DFT results

* LiAgSb2F12 (No. 166): GGA-PBEsol ΔE_f -2.28 eV atom⁻¹
* PbSn3Si (No. 160): PET-MAD-S 1.6 (machine-learned potential) ΔE_f 0.18 eV atom⁻¹
* GaAgCd4O6 (No. 10): MACE-MPA-0 (machine-learned potential) ΔE_f -1.10 eV atom⁻¹
* SnTaS4 (No. 65): MACE-MPA-0 (machine-learned potential) ΔE_f -0.57 eV atom⁻¹
* Na2H2BiI (No. 6): GGA-PBE ΔE_f -0.37 eV atom⁻¹
* SnTiSe4 (No. 164): r²SCAN+D3(BJ)-ATM (remark: doubtful: it includes the strain energy of another functional's geometry) ΔE_f -0.83 eV atom⁻¹
* Cs3Mg2MnF9 (P63/mmc): PBE+U ΔE_f -3.34 eV atom⁻¹
* AsSbSeTe2, sheet: GGA-PBE ΔE_f -0.11 eV atom⁻¹